Calculated properties

r2SCAN meta-GGA predicts that the Cl_Si substitutional defect at the (011) twin boundary in MnP-type NiSi (one solute atom per 0.66 nm²) (remark: not checked against measurements) has a min E_seg vs. substitutional solute in bulk NiSi (E_seg < 0: segregation favored) of -0.37 eV. HSE06 hybrid DFT gives Br on O's site in monoclinic HfO2 (P21/c) (in its lowest form at each charge) (remark: not checked against measurements) a ΔE_f (q = +3, E_F = E_VBM) at a hydrostatic volume change ΔV/V_0 = -1.5% of 216 meV, a ΔE_f (q = +3, E_F = E_VBM) at a hydrostatic volume change ΔV/V_0 = +1.5% of -269 meV, a ΔE_form (-2% biaxial strain, (001) plane, q = +3, E_F at VBM) of 317 meV, a ΔE_form (+2% biaxial strain, (001) plane, q = +3, E_F at VBM) of -477 meV, a change in defect formation energy at -1% strain under uniaxial stress along [100], charge state +3, Fermi level at the VBM of 18 meV and a change in defect formation energy at +1% strain under uniaxial stress along [100], charge state +3, Fermi level at the VBM of -30 meV. RPBE//rev-vdW-DF2 predicts that the reaction AlH3(N(CH3)3)* → AlH2(N(CH3)3)* + H* on Ir(111) precovered with 11.6 Al per nm² (1.03 nm² cell) (remark: the surface itself rearranges; an adsorbed state may be short-lived; the search may have missed a lower arrangement of the layer; no saddle, as the path falls straight to the products; the top lies below the separated reactants or products) has a maximum energy along the proposed reaction path, relative to the adsorbed reactant of -0.03 eV. PBEsol on HSE06 geometries gives the silicon vacancy in zinc-blende SiGe (No. 216) (an ordered alloy, charge -3, spin 1/2, about C2v symmetry) a net unpaired spin on all germanium atoms combined of 0.54 electrons and a net unpaired spin on all silicon atoms combined of 0.46 electrons. GGA-PBEsol predicts that the 180° DW on (110) in o-Hf0.5Zr0.5O2 (Pca21) (with the tetragonal pattern kept and the polar layers shifted by half a cell, cations ordered in planes that alternate along b) (remark: not checked against measurements) has a polarization step across the wall, oxygen staying in its cation tetrahedron of 109.1 μC/cm2. ωB97M-V/SMD//B3LYP-D4 gives the aqueous-phase reaction in which H2O2 oxidizes the Si-H bond of a Si(GeH3)(SiH3)2-H cluster used to model SiGe (3 further explicit waters, etchant at 1 mol/L, one-step oxidation) (remark: this method missed its lab check) a Gibbs free energy of association of the separated reactants into the reactant complex at 25 °C of 30.6 kJ/mol and a Gibbs free energy of the product complex relative to the separated reactants at 25 °C of -377.8 kJ/mol. r²SCAN+rVV10 gives the reaction GeH4(g) → GeH3* + H* (dissociative adsorption) at the two atoms of one dimer (bare Ge and bare Ge) on otherwise H-terminated Ge(001)-(2×1) (2.56 nm² cell) (remark: this method missed its lab check on barriers) an E_a (relative to the adsorbed state) of 0.59 eV, a transition-state energy relative to the separated reactants of 0.22 eV, an energy barrier of the reverse step of 2.06 eV and an overall activation energy, largest rise from any state to a later one of 0.59 eV. optB88-vdW//rev-vdW-DF2 predicts that splitting of chemisorbed SiH2Br into adsorbed SiH2 and a bromine adatom on Si-terminated TaSi2(10-12) (remark: not checked against measurements) has a reaction energy with each species adsorbed separately of -0.51 eV. r2SCAN meta-GGA predicts that an O dangling bond (backed by one Si) with added H near the interface of SiO2 on Si(001) (model 2) (3.8 Å into the amorphous SiO2 from interface 2) (remark: one site in one model; shallow levels aren't counted; a lower structure may be missing) has a charge state of lowest formation energy over the whole Si band gap of 0.00 e. r²SCAN-D4//ωB97X-D3(BJ) predicts that the gas-phase dissociative ionization e⁻ + NiS → Ni + S⁺ + 2 e⁻ (remark: not checked against measurements; an electronic state is unsure) has a reaction threshold energy from thermochemistry at 0 K of 14.28 eV. PBEsol on HSE06 geometries gives yttrium replacing indium in c-indium sesquioxide (charge +1, spin 1/2, on the In site with 6 O at a mean 2.19 Å, about C2 symmetry, nucleus: In with 6 O at 2.12 to 2.23 Å, 4.96 Å from the atom with the most spin, mean of 2 alike) an indium-115 quadrupole coupling constant eQV_zz/h of -124 MHz and a net spin within the atom's Voronoi cell of 0.000 electrons. r²SCAN ΔSCF on r²SCAN+rVV10 geometries gives an N atom (bonded to 2 C and Sn, and to Ga of the surface; one of 2 alike) of intact adsorbed Sn(NMe2)4 on amorphous InGaZnO4 with a surface OH density of 6.9 nm⁻² (coverage 0.86 per nm²) (remark: its lab check passed, but had no case like this; one small patch, and a learned potential made the glass; the surface is metastable, as it has a lower form; at best metastable, as a reacted form is lower) a N 1s BE (vs. E_vac of the adsorbate-free surface, one-point calibration to experiment) of 403.80 eV. transition-state theory on ωB97M-V//r²SCAN+rVV10 predicts that the reaction Si-H* + SiH3Cl → Si-Cl* + SiH4 on H/Si(100)-(2×1) at one H per dimer atom (1.18 nm² cell, gas at 10 Pa) (remark: r2SCAN+rVV10 missed its lab check on sticking probabilities) has a lg(r_net / s⁻¹) per site, competing pathways excluded, T = 150 °C of -17.1, a lg(r_net / s⁻¹) per site, competing pathways excluded, T = 250 °C of -13.5, a lg(r_net / s⁻¹) per site, competing pathways excluded, T = 350 °C of -11.0 and a lg(r_net / s⁻¹) per site, competing pathways excluded, T = 450 °C of -9.2. r2SCAN meta-GGA predicts that C on O's site next to N on O's site in HfZrO4 (Pc) (polar orthorhombic phase, Hf and Zr in alternate (001) planes, charge -1, on the O site with 2 Hf at 2.12 to 2.24 Å and 2 Zr at 2.15 to 2.26 Å and the O site with 2 Zr at 2.04 to 2.16 Å and 1 Hf at 2.13 Å) (remark: such values missed their lab check, which had only other elements) has an initial-state ΔBE(Zr 3d) vs. defect-free crystal (single atom at r = 2.3 Å from defect center) of -0.50 eV, an initial-state ΔBE(Zr 3d) vs. defect-free crystal (single atom at r = 2.4 Å from defect center) of -0.52 eV, an initial-state ΔBE(Zr 3d) vs. defect-free crystal (single atom at r = 2.7 Å from defect center) of -0.56 eV and an initial-state ΔBE(Zr 3d) vs. defect-free crystal (single atom at r = 2.9 Å from defect center) of -0.48 eV. CCSD(T)//ωB97X-D3(BJ) predicts that the gas-phase reaction between InCl3 and SiF2 yielding the insertion product In(SiClF2)Cl2 has an enthalpy change from reactants to products at 298 K of -153.0 kJ/mol. r²SCAN+rVV10 predicts that pyridine adsorbed on bare α-quartz SiO2(0001), closed by siloxane bridges (coverage 0.70 per nm², intact) has a min. nonbonded d(C···Si), C in adsorbate, Si in surface of 3.51 Å.